Formula  Space group  Method  ΔH<sub>f</sub> [eV atom⁻¹]
Ag<sub>2</sub>CaBaP<sub>2</sub>  P-3m1, no. 164  DFT-r2SCAN  -0.87